DFT results

P at the coincidence-site interface joining Ir(111) to TiN(001), 1.02 nm² of interface per solute atom, surface cell ratio 16:11, relative rotation 4.3°, residual TiN strain 3.6% / 0.3%
functional: DFT-r2SCAN
remark: not checked against measurements; an idealized interface, with no sites tried inside the TiN
segregation energy from a substitutional site in bulk Ir (negative if bound) (most stable site): -1.36 eV